Calculations on Sc3C2 in C2/m with r²SCAN yield an energy above competing phases of 37 meV/atom, a cohesive energy of 6.05 eV/atom and a states at Fermi level of 0.17 per eV per atom.